Within HSE06 hybrid DFT, brown phase BaNd2CuO5 (remark: 4f levels left out) is found to have a calculated band gap of 3.59 eV. RbKNb2Te4 (rubidium potassium niobium telluride) [P-3m1] was studied in HSE06 hybrid DFT, where its calculated band gap equals 1.04 eV. Within r2SCAN meta-GGA, In17PaMo2TcO36 [P1] is found to have a calculated band gap of 1.31 eV. TiNbB4 [Pmmm] was studied in DFT-LDA, where its calculated band gap equals 0.00 eV. Hf5Ta2SnC6Sb [R3m] was studied in r2SCAN meta-GGA, where its calculated band gap equals 0.00 eV. Within HSE06 hybrid DFT, HfRuTe (hafnium ruthenium telluride) [F-43m] is found to have a calculated band gap of 0.75 eV. Within r2SCANh, Ag16InB15O32 [P1] is found to have a calculated band gap of 2.22 eV. Within r2SCANh, LaSmO2I2 [P4mm] (remark: 4f levels left out) is found to have a calculated band gap of 4.64 eV.